Calculated properties

| Compound | Symmetry | Case | Theory | Remark | Result | lab value |
|---|---|---|---|---|---|---|
| cubic perovskite ZrBaO<sub>3</sub> | - | P = 12 GPa | DFT-PBE | - | lattice parameter a 4.135 angstrom; density 6.494 g/cc; mean nearest-neighbour distance 2.239 angstrom; minimum first-shell coordination distance d<sub>min</sub> of O 2.068 angstrom; distance from O to its farthest first-shell neighbor 2.068 angstrom; relative change in volume ΔV/V<sub>0</sub> -6.643 % | ZrBaO3 (cubic perovskite, Pm-3m) at ambient pressure: a = 4.192 Å; ZrBaO3 (cubic, Pm-3m) at ambient pressure: density 6.26 g/cm³ (theoretical (X-ray) density) |
| MoVCl<sub>6</sub> | P-31m, trigonal | (10-10) in-plane biaxial strain of +2% | DFT (r2SCAN) | - | maximum spin magnetic moment on a single atom 1.924 μB | - |
| SnSi2CGe2 | Imm2 | - | DFT-PBE | - | density of states N(E) averaged over approximately E<sub>F</sub> ± 0.2 eV 0.230 states/eV per atom | - |
| AlSc<sub>2</sub>N<sub>3</sub> | P-3m1, trigonal | +0.8% uniaxial strain parallel to [0001] | DFT-PBEsol | - | computed direct band gap 1.760 eV | - |
| ZnCuHf<sub>2</sub>Si<sub>4</sub> | P-4m2, tetragonal | - | DFT-PBEsol | - | lattice parameter a 3.662 angstrom; cell length c 8.936 angstrom; density 8.289 g/cc; mean nearest-neighbour distance 2.559 angstrom | - |
| MnCs<sub>3</sub>Br<sub>5</sub> | I4/mcm, tetragonal | - | DFT (LDA) | - | magnetic moment 0.56 Bohr magnetons per atom | - |
| WNbS<sub>2</sub>Se<sub>2</sub> | P-6m2, hexagonal | - | rVV10 | doubtful: it includes the strain energy of another functional's geometry | formation energy from the elements -0.76 eV/atom | - |
| Th<sub>2</sub>N<sub>2</sub>BrCl | P2<sub>1</sub>/m, monoclinic | (001) in-plane biaxial strain of +1.5% | MACE-MPA-0 (machine-learned potential) | - | average volume per atom 21.1 A^3/atom | - |